Calculations on ordered Ba₀.₅Ca₀.₅Mg₂N₂ (P-3m1, no. 164) with HSE yield a theoretical bandgap energy of 1.80 eV.

Calculations on Na₃(OH)Te (R3m, no. 160) with HSE yield a theoretical bandgap energy of 3.10 eV.

Calculations on CdSe (Pa-3, no. 205) with HSE yield a theoretical bandgap energy of 0.84 eV. Experimentally, CdSe (phase not stated) has a band gap of 1.74 eV (bulk, direct).

With r²SCAN, we obtain for LiAgCl₂ (R-3m, no. 166) a theoretical bandgap energy of 3.14 eV.

With HSE, we obtain for CuAlF6 (P21/c) a theoretical bandgap energy of 3.94 eV.

With HSE, we obtain for orthorhombic BiTaO₄ a theoretical bandgap energy of 4.54 eV. In experiments on BiTaO4 (phase not stated), the band gap is 2.7 eV.

Calculations on Mg₅Cr₇O₁₆ (C222₁, no. 20) with HSE yield a theoretical bandgap energy of 0.77 eV.

Calculations on RbHfAsS (P2₁/m, no. 11) with HSE yield a theoretical bandgap energy of 0.80 eV.

Calculations on V₂O₅ (Pnma, no. 62) with HSE yield a theoretical bandgap energy of 3.18 eV. As measured, V2O5 (Pmmn) has a band gap of 2.2 eV (indirect).

Calculations on YSF (P2₁3, no. 198) with HSE yield a theoretical bandgap energy of 5.08 eV.

Calculations on TlTa₄Sb₁₁O₃₂ (P1, no. 1) with r²SCAN yield a theoretical bandgap energy of 1.65 eV.

Calculations on SnHPO₃ (Cc, no. 9) with HSE yield a theoretical bandgap energy of 4.61 eV.

With HSE06 with spin-orbit coupling, we obtain for MgAl2GeSb4 (I-42m) a theoretical bandgap energy of 0.89 eV.

Calculations on Ba₂Pb₂ZnO₇ (P-42₁m, no. 113) with HSE yield a theoretical bandgap energy of 2.55 eV.

With r²SCAN+rVV10, we obtain for Ba₂SnTe₄ (Ama2, no. 40) a theoretical bandgap energy of 1.18 eV.

Calculations on Sr2ZnWO6 (P21/c) with HSE yield a theoretical bandgap energy of 4.59 eV.